| Compound | Space group | Method | Remark | E_form [eV/atom] |
|---|---|---|---|---|
| Zr4Cu3 | I4/mmm | r²SCAN | - | -0.1 |
| Mg4SnSb | P4/mmm | r²SCAN | - | -0.2 |
| Ti2ZrMoC4 | R3m | HSE | doubtful: it includes the strain energy of another functional's geometry | -0.7 |
| Ba2PtPd | P21/m | PET-OMat-S (machine-learned potential) | - | -0.6 |
| CuZn2Al | Pmmn | GGA-PBEsol | - | -0.1 |
| Hf3CoGa3 | C2/m | BEEF-vdW | doubtful: it includes the strain energy of another functional's geometry | -0.5 |
| TaNb2VN4 | P3m1 | GGA-PBEsol | - | -1.3 |
| In4GaAs3Sb2 | Cm | SOGGA | doubtful: it includes the strain energy of another functional's geometry | -0.1 |